DFT results

1. a-InGaZnO4 obtained at a quenching rate of 270 K ps⁻¹, O atom (bonded to 3 Ga and 1 Zn; to 3 Ga without the defect; 3.77 Å from the defect) at an O vacancy (charge +2; the missing O was bonded to 1 In, 2 Ga and 1 Zn; nearest metals Ga at 2.1 Å, In at 2.2 Å, Ga at 2.3 Å, Zn at 2.4 Å and Ga at 3.6 Å): HSE06 on r²SCAN geometries (remark: such values missed their lab check; a learned potential made the glass) ¹⁷O quadrupolar coupling constant C_Q -4.36 MHz
2. gas-phase dissociative ionization e⁻ + Zn(CH2Ph)Cl → ZnCl + CH2Ph⁺ + 2 e⁻: r²SCAN-D4//ωB97X-D3(BJ) (remark: not checked against measurements) thermochemical threshold E_th(0 K) 9.76 eV
3. α-cristobalite SiO2(101) surface with 4.9 single silanol groups per nm², gain peak (mostly the O-H stretch of OH bonded to Si) in the infrared difference spectrum (after less before, reacting groups only, field normal to the surface, 20 cm-1 line width) of the step Hf-O-H* + ZrCl4 → Hf-O-ZrCl3* + HCl (earlier: HfCl4 binds at O-H and loses Cl as HCl, then H2O replaces the grafted group's Cl with OH, releasing HCl (three times)), 1.6 nm² supercell: r²SCAN+rVV10 (remark: not checked against measurements; the product may have lower forms) increase in I_IR per cell, reported as one line of the same peak amplitude 11 km/mol
4. gas-phase ion-pair formation e⁻ + SnMe3(OAc) → SnMe2(OAc)⁺ + CH3⁻ + e⁻: PBE0-D3(BJ)//ωB97X-D3(BJ) (remark: not checked against measurements) thermochemical threshold E_th(0 K) 8.79 eV
5. Sn solute at the (10-12)[1-210] STGB in hcp Ru, Ru-site substitution, solute areal density 5.84 nm⁻²: r²SCAN + Landauer transport (remark: this method missed its lab check on pure metals' clean boundaries; may not be converged) solute-induced increase in specific grain boundary resistance 0.29 fΩ m², Sharvin-corrected specific resistance 0.834 fΩ m², average probability of electron reflection 59.2 %, G/A (Landauer) 0.7098 ×10¹⁵ S/m²
6. hydroxylated monoclinic HfO2(001), with 7.6 bridging OH per nm², etch step HF(g) → F (on 1 Hf) + H (on 1 O) (HF splitting its H-F bond, starting over Hf and O), 1.06 nm² cell: r²SCAN+rVV10 (remark: not checked against measurements; no saddle was found) energy barrier from the start of the reaction path 0.00 eV
7. TiN [No. 225], randomly distributed C_N substitutional defects, concentration 24% on the nitrogen sublattice, 12.0 per 100 sites overall: GGA-PBEsol shortest C–C distance 2.98 Å, shortest C–N distance 2.96 Å, shortest C–Ti distance 2.08 Å, shortest N–N distance 2.95 Å, shortest N–Ti distance 2.09 Å, shortest Ti–Ti distance 2.95 Å
8. α-Al2O3 [No. 167], v_Al-Cl_O pair, charge +1, spin 1/2, about C1 symmetry, nucleus: Al with 6 O at 1.82 to 2.01 Å, 1.88 Å from the atom with the most spin: HSE (remark: the ground state is unsure; the isotropic part lacks core polarization) a_iso(²⁷Al) -15.3 MHz, ²⁷Al dipolar hyperfine coupling b (A_∥ = a_iso + 2b) 1.62 MHz
9. Cu at the Σ5 (210)[001] symmetric tilt grain boundary in fcc Rh, substituting for Rh, 1.24 solute atoms per nm²: r²SCAN shortest Cu–Rh interatomic distance 2.36 Å, Cu solute Bader net charge 0.20 e, change in grain boundary normal expansion with respect to the clean boundary -0.03 Å
10. Ti(N(CH3)2)2(C2H4)Cl adsorbed on Al-terminated γ-TiAl(110): RPBE//rev-vdW-DF2 (remark: the same calculation in rev-vdW-DF2 missed its lab check) formation energy with Ti(s), CH4(g), NH3(g), HCl(g) and H2(g) as reference species 4.53 eV
11. InAuSr [No. 62], crystal structure from r2SCAN, cell edges b, a, c in order of increasing length: r²SCAN Sharvin conductance per unit area through the (001) plane 0.295 ×10¹⁵ S/m², Sharvin conductance per unit area through the (100) plane 0.235 ×10¹⁵ S/m², Sharvin conductance per unit area through the (010) plane 0.307 ×10¹⁵ S/m², Sharvin conductance per unit area through the (110) plane 0.293 ×10¹⁵ S/m², Sharvin conductance per unit area through the (101) plane 0.272 ×10¹⁵ S/m², Sharvin conductance per unit area through the (011) plane 0.313 ×10¹⁵ S/m²
12. polar Pca2_1 Hf0.5Zr0.5O2(001) slab between the (110) faces of two molybdenum electrodes shorted together, 8 cation layers thick, ordered alloy, bcc Mo strained to match the film, abrupt single-domain model, polarization referenced to cubic fluorite, 1/2 H added per outermost cation at the top interface: PBEsol with a finer k-mesh on r²SCAN+rVV10 geometries (remark: not checked against measurements) net energy change on reversing the polarization from down to up -0.16 J m⁻²
13. otherwise H-covered Si(001)-2×1, band of the rock of SnH3 bonded to Ge (2 modes per cell) at the reacting site after the step SnH4(g) → SnH3* + H* (at the two atoms of one dimer (bare Ge and bare Ge)), 2.4 nm² cell: GGA-PBEsol (remark: the product may have lower forms) mean harmonic wavenumber weighted by IR intensity 361 cm⁻¹
14. hydroxylated wurtzite ZnO(0001), with 5.6 bridging OH per nm², after adsorbing 1.8 HF per nm², 1.08 nm² cell: r²SCAN+rVV10 (remark: a rebuilt layer, which a real surface needn't reach; from a provisional projection; the polar slab has an unscreened field) initial-state average ICOHP of the back bonds to Zn left unbroken, for surface O that gains 1 added H neighbors -1.41 eV, avg. ICOHP (O–Zn back bonds, intact), after modification, surface O bound to 1 added H -1.60 eV
15. wurtzite AlN [No. 186], point defect v_Al, charge 0, spin 3/2, about C3v symmetry, nucleus: Al with 4 N at 1.87 to 1.89 Å, 1.88 Å from the atom with the most spin, mean of 3 alike: PBEsol on HSE06 geometries (remark: the isotropic part lacks core polarization) a_iso(²⁷Al) -6.26 MHz, ²⁷Al dipolar hyperfine coupling b (A_∥ = a_iso + 2b) 0.40 MHz
16. atomic N adsorbed on bare Si0.5Ge0.5(100), with buckled dimers (p(2×2)), coverage 0.82 per nm²: r²SCAN+rVV10 (remark: the gap nearly closes, so it's sensitive to the cell and method; one random arrangement of the alloy; a bond of the surface opens) net charge of the adsorbed species by Bader partitioning -2.43 e, adsorption-induced vacuum level shift 0.01 eV, adsorbate spin magnetic moment from Hirshfeld partitioning (absolute value) 0.05 μ_B
17. tetragonal ZrO2, point defect F_i, Δμ_i = 0 for all elements, relative to the elemental phases: r²SCAN with HSE06 band edges (remark: a lower state may be missing; not checked against measurements) E_form (E_F at midgap) -1.48 eV, thermodynamically stable charge state at E_F = E_VBM + E_g/2 -1 e
18. the reaction MoO2I2* + B* → MoO2I* + BI* on Mo(110): optB88-vdW//rev-vdW-DF2 (remark: this method puts whole depositions too far uphill; a bond is so stretched that an adsorbate may be little more than its pieces) reaction energy with each species adsorbed separately 0.59 eV
19. LaIr2As2 [P4/nmm], r2SCAN structure: r²SCAN+SOC Sharvin conductance per unit area through the (001) plane 0.266 ×10¹⁵ S/m², Sharvin conductance per unit area through the (100) plane 0.397 ×10¹⁵ S/m², Sharvin conductance per unit area through the (110) plane 0.371 ×10¹⁵ S/m², Sharvin conductance per unit area through the (101) plane 0.390 ×10¹⁵ S/m², Sharvin conductance per unit area through the (111) plane 0.369 ×10¹⁵ S/m²
20. ordered Hf0.5Zr0.5O2 [No. 7], H_i-Y_Hf pair, polar orthorhombic phase, Hf and Zr in alternate (001) planes, charge 0, C1 symmetry, local vibrational mode: the highest of 2, mainly a stretch of O-H: r²SCAN KE(defect H)/KE(mode) 0.94, squared amplitude of the normalised mass-weighted eigenvector on one O atom at a distance of 0.97 Å from the defect H 0.06
21. adlayer of CH2CHCH2 on the Si-terminated (011) surface of MnP-type RhSi (lattice parameters b < a < c), 1.58 nm² surface supercell: RPBE//rev-vdW-DF2 (remark: not checked against measurements; lies above a mixture of thinner and denser layers in rev-vdW-DF2) integral formation energy per adsorbate at 6.9 nm⁻², CH4(g)/H2(g) references 4.17 eV
22. β-Si3N4(0001) with 6.0 NH2 and 6.0 NH per nm², surface N atom (bonded to H and Si, and to Hf of the adsorbate; accepting an H bond from N; 0.1 Å above the adsorbate-free surface's top heavy atom) beside the adsorbed product of the step N-Hf(NH2)(NEtMe)2* + NH3 → N-Hf(NH2)2(NEtMe)* + HNEtMe (earlier: Hf(NEtMe)4 binds at N-H and loses NEtMe as HNEtMe, then NH3 replaces the grafted group's NEtMe with NH2, releasing HNEtMe), coverage 0.67 per nm²: r²SCAN ΔSCF on r²SCAN+rVV10 geometries (remark: its lab check passed, but had no case like this; the product may have lower forms) N 1s binding energy (referenced to the vacuum level of the adsorbate-free surface, calibrated to one measured line) 400.35 eV, N 1s binding energy shift relative to the substrate peak -0.07 eV, N 1s XPS shift due to initial-state effects, measured from the substrate's own peak -0.18 eV, final-state term of ΔE_B(N 1s) relative to the substrate peak 0.11 eV
23. amorphous SiO_x (x = 1.75) in a supercell of composition Si40O70, one Ar atom: PBE0-D3(BJ) on r²SCAN+rVV10 geometries (remark: not checked against measurements; the glass is a bond-switching model) energy barrier for permeation from the gas phase to the highest saddle point on the most favourable path through the glass, median across 5 simulation cells 1.28 eV, activation energy for diffusion, from the most stable site to the top of the easiest path through the glass (median of 5 cells) 1.54 eV
24. rutile cell of 8 TiO2 formula units in which sulfur replaces 1 of the oxygen atoms, stress-free, space group Cm, the ideal rutile cell's axes a ≤ b: r²SCAN+rVV10 (remark: not checked against measurements) lattice parameter along the a axis 4.704 Å, lattice constant b 4.718 Å, c-axis length 2.982 Å, volume per formula unit 33.03 Å³, maximum deviation from 90° of the angles between lattice vectors 3.6 °